formula; space group; system; method; average surface energy of the two slab faces [J m⁻²]; energy of filled surface states above the top of the valence band [eV]; bulk CBM minus lowest unoccupied surface-state energy [eV]; directionally averaged mean tensile surface stress f [N/m]
Zr3SnO8; P-43m; (211) surface, ending in half a plane of O over O, ZrSnO (out of ZrSnO2) and 2 Zr and, on the other side, ending in O (out of ZrSnO2) over O, half a plane of O and 2 Zr; DFT-r2SCAN; 1.30; 0.76; 0.81; 4.8